First-principles data

1. single cobalt adatom on Mo(110) whose surface layer is a quarter In: r2SCAN+rVV10 (remark: not checked against measurements; the added element's arrangement is assumed) Ed (hopping, easiest direction) 0.950 eV